Calculated properties

Q: What does r2SCAN+rVV10 with HSE06 band edges give for an orthorhombic MoP₂(111) contact to orthorhombic CaB₂O₄(001) (remark: this method failed a lab check: a barrier's change between two metals on one substrate)?
A: The ΦBn is 3.31 eV and the ΦBp is 3.91 eV.

Q: What does r2SCAN+rVV10 give for P2/c ScTaO4(110) on Cmc21 BaMgF4(010)?
A: The work per unit area to separate the interface into two free surfaces is 0.625 J m⁻², the shortest interatomic distance across the interface is 2.15 Å and the interface dipole (ID) is 0.930 eV.

Q: What does r2SCAN+rVV10 give for the hexagonal CaAgP(101̄0)/cubic InP(111)B interface?
A: The work per unit area to separate the interface into two free surfaces is 1.68 J m⁻², the shortest interatomic distance across the interface is 2.20 Å and the interface dipole (ID) is -1.51 eV.

Task: estimate the r2SCAN+rVV10 result for the trigonal Nd₂O₃(0001)/cubic Si(111) interface.
Answer: shortest interatomic distance across the interface 1.70 Å